Simulation summary

Compound & Functional & Cr-Cl distance (centre to ligand) [Å] & Intrinsic atomic orbital charge on the central Cr [e] & Bader charge on the central Cr [e] \\
\hline
gaseous CrCl & PBE0-D3(BJ) & 2.191 & 0.60 & 0.69 \\
gaseous CrCl4 & PBE0-D3(BJ) & 2.097 & 1.20 & 1.72 \\